First-principles data

When ScPd3Au3 (space group R-3) is calculated with PET-MAD-S 1.6 (machine-learned potential), the lowest zone-center optical phonon frequency (negative if imaginary) is 63.65 cm^-1.